[r2SCAN on r2SCAN+rVV10 geometries] Sc in place of Al at the 180° domain wall on (21-30) in wurtzite AlN, an IDB* with a kink every 2½ cells, whose step moves those kinks, at +2% biaxial strain across the polar axis, charge 0, one defect per 82 Å² of wall (remark: not checked against measurements): Ea for the wall step through the defect, easier direction = 0.674 eV, energy barrier for the domain wall to step through the defect in the harder direction = 0.682 eV, highest overall energy barrier for domain-wall motion past the defect in the easier direction = 0.963 eV, highest overall energy barrier for domain-wall motion past the defect in the harder direction = 1.025 eV, DW migration barrier, defect-free, same wall area = 0.843 eV
[rev-vdW-DF2//r2SCAN+rVV10] amorphous SiO2 surface bearing 4.1 OH groups per nm², reaction O-[C3H9Si]* + MoCp2H2 → O-MoH(C5H5)2* + [C3H9Si]H (MoCp2H2 = bis(cyclopentadienyl)dihydridomolybdenum) at a full inhibitor layer of (dimethylamino)trimethylsilane (bound by SiMe3(NMe2) + H* → SiC3H9* + C2H7N; 2.8 per nm²), cell footprint 1.45 nm² (remark: not checked against measurements; one patch of a glass that a learned potential made; the slab has a lower form): energy of the adsorbed products relative to the separated reactants = 1.44 eV, reaction energy between isolated reactants and isolated products = 0.78 eV
[rev-vdW-DF2] Cl in place of one Rh atom in the top plane of the stepped Rh(211) surface, Cl relaxes off the site (remark: this method missed its lab check on pure metals): ΔE for host + HCl(g) → host with Cl replacing one Rh + ½ H2(g) + Rh(s) = -1.18 eV, energy change on moving the impurity to this site from an equivalent site 4.5 Å below the surface = -4.62 eV
[r2SCAN] amorphous ternary oxide containing indium and zinc in a mole ratio of 5 to 1, In atom (neighbours O at 2.09, 2.13, 2.14, 2.20, 2.26 and 2.47 Å; nearest metal In at 3.01 Å; 3.71 Å from the defect) at interstitial H (charge 0; as H on metal; nearest metals In at 2.0 Å, In at 2.1 Å, Zn at 3.1 Å, In at 3.2 Å and In at 3.5 Å) (remark: a learned potential made the glass; the structure isn't a minimum in HSE06; this form is never the stable one in HSE06): s-like net spin within the atom's PAW radius = -0.003 electrons, p contribution to the atom's net spin in its projector augmented-wave (PAW) sphere = -0.001 electrons, d spin density integrated over the atom's PAW sphere = 0.002 electrons
[HSE06 on r2SCAN+rVV10 geometries] wurtzite GaN doped with 8.33% Sc on the cation sites, (0001) film, +2% biaxial strain, Ga44Sc4N48 SQS cell, homogeneous polarization switching via the h-BN-like structure (remark: not checked against measurements): polarisation switching barrier = 421.5 meV per formula unit
[PBEsol (partly with r2SCAN force constants) + T-matrix and Boltzmann transport] diamond-cubic Ge, substitutional Sn atom, electrically neutral, 1x10^20 defects/cc (remark: the same calculation in r2SCAN missed its lab check; the host's gap nearly or wholly closes in this functional): mean inverse phonon lifetime at 0.5 THz from defect-induced force-constant changes alone = 0.0022 ns⁻¹, mean inverse phonon lifetime at 1 THz from defect-induced force-constant changes alone = 0.043 ns⁻¹, mean inverse phonon lifetime at 1.5 THz from defect-induced force-constant changes alone = 0.81 ns⁻¹, mean inverse phonon lifetime at 2 THz from defect-induced force-constant changes alone = 15 ns⁻¹, mean inverse phonon lifetime at 3 THz from defect-induced force-constant changes alone = 11 ns⁻¹, mean inverse phonon lifetime at 4 THz from defect-induced force-constant changes alone = 0.40 ns⁻¹
[HSE06-D3(BJ)//r2SCAN+rVV10] amorphous TiO2 surface bearing 4.1 OH groups per nm², reaction O-H* + Ru(EtCp)2 → O-Ru(EtCp)* + EtCpH (Ru(EtCp)2 = bis(ethylcyclopentadienyl)ruthenium) at a full inhibitor layer of bis(dimethylamino)dimethylsilane (bound by SiMe2(NMe2)2 + H* → SiC4H12N* + C2H7N; 2.0 per nm²), less one molecule per cell,, cell footprint 1.46 nm² (remark: not checked against measurements; from a constrained structure, not a true saddle; one patch of a glass that a learned potential made): energy of the transition state with respect to the separated reactants = 0.20 eV, energy barrier with respect to the adsorbed state = 1.36 eV, transition-state destabilization by the inhibitor (positive if raised), inhibited minus uninhibited surface at their respective best sites = -0.14 eV
[CCSD(T)//ωB97X-D3(BJ)] process TaCl3I(g) + e⁻ → TaCl3(g) + I⁺(g) + 2e⁻ (remark: not checked against measurements; includes a large, rough spin-orbit shift; a ground state's spin is unsure): Eth (thermochemical, 0 K) = 13.08 eV
[scalar-relativistic r2SCAN] H + In system (two neutral atoms in free space), for the lowest-energy unrestricted determinant found: number of unpaired electrons (nα − nβ) at r = 0.6 Å = 2, number of unpaired electrons (nα − nβ) at r = 0.7 Å = 2, number of unpaired electrons (nα − nβ) at r = 0.8 Å = 2, number of unpaired electrons (nα − nβ) at r = 0.9 Å = 0.00, number of unpaired electrons (nα − nβ) at r = 1 Å = 0.00, number of unpaired electrons (nα − nβ) at r = 1.1 Å = 0.00
[HSE06 + transition-state theory with a kT/h prefactor] V_O defect in the interface region of a-HfO2 on a-Al2O3, 1.9 Å into the amorphous HfO2 from interface 1, total charge +2, reaction: H in the O vacancy + H on a nearby anion → the vacancy + H2 (remark: one path at one site in one model; not checked against measurements): log10 k_−1 (k_−1 in s⁻¹, reverse step, ZPE-corrected) at 125 °C = -18.1, log10 k_−1 (k_−1 in s⁻¹, reverse step, ZPE-corrected) at 400 °C = -5.2
[r2SCAN+rVV10] Nb(110) with 4.9 Cl/nm² on the terrace, etch step *NbCl4 + *Cl → NbCl5(g) (the Nb is an adatom, and takes Cl from the terrace), simulation cell with a 1.23 nm² cross-section parallel to the surface: ΔZPE of reaction with the products at infinite separation = -0.03 eV
[LDA] superlattice of alternating (110) layers of perovskite SrTiO3 and CaHfO3, 1 and 1 cation planes in turn, stress-free, space group Ccc2, pseudocubic axes a ≤ b (remark: not checked against measurements; omits the quantum motion that keeps real SrTiO3 non-polar): mean Ti polar displacement ⟨ua⟩ = 0.000 Å, average b-axis polar displacement of titanium atoms = 0.000 Å, average Ti polar off-centering along c = 0.213 Å